Crystal & Symmetry & Case & Theory & Remark & Result \\
\hline
TiCrN2 & P4/mmm & - & WC & - & density of states within about 0.4 eV of the Fermi energy 0.438 states/eV per atom; spin polarisation in the vicinity of the Fermi level 10.99 %; maximum local spin moment 2.281 μ_B \\
CdHgTe$_{2}$ & I-42d, #122 & - & HISS & - & calculated direct band gap 0.999 eV \\
Cd5S2Se2Te & I-4m2 & - & Stillinger-Weber (force field) & - & elastic constant C$_{44}$ 35.45 GPa; VRH Poisson's ratio 0.259; polycrystalline P-wave velocity 4.138 km/s; polycrystalline transverse sound velocity 2.359 km/s; θ$_{D}$ from the mean sound velocity 258.1 K \\
C$_{2}$Si$_{3}$ & Cm, #8 & - & DFT-PBEsol & - & formation energy from the elements 0.45 eV/atom \\
Hg$_{3}$Be$_{3}$Se$_{4}$Te$_{2}$ & P3m1, #156 & - & DFT-HSE06 & - & calculated band gap 0.37 eV \\
CdInGaSe2Te2 & C2 & at 2 GPa & DFT-r2SCAN & - & lowest zone-center optical phonon frequency (negative if imaginary) 49.00 cm⁻¹; average electronic part of the relative permittivity 7.636; long-wavelength index of refraction (isotropic average) 2.763 \\
Y$_{2}$ZnTiO$_{6}$ & R-3, #148 & - & DFT-r2SCAN & without LO-TO splitting & highest Γ-point phonon frequency 728 cm⁻¹ \\
Ga$_{3}$As$_{2}$Sb & Cmc2$_{1}$, #36 & - & DFT-r2SCAN & - & lowest zone-center optical phonon frequency (negative if imaginary) 44.36 cm⁻¹; direction-averaged lattice contribution to the thermal conductivity at room temperature 19.74 W/mK; average κ$_{L}$ at room temperature (isotopically pure) 20.10 W/mK \\
Ti$_{2}$VPd$_{3}$Ge$_{3}$ & Amm2, #38 & - & DFT-PBEsol & not the ground state; doubtful & θ$_{D}$ from the mean sound velocity 402.1 K \\
BaLuO$_{2}$Cl & P4mm, #99 & on the lattice of BaLaO2Cl & DD-r2SCANH & - & calculated direct band gap 6.118 eV \\
InAlO$_{3}$ & R3m, #160 & at 12 GPa & DFT (LDA) & - & V/N 10.1 Å^3/atom \\
Ni$_{2}$SeO & Fmmm, #69 & - & DFT-PBEsol & - & V/N 13.4 Å^3/atom \\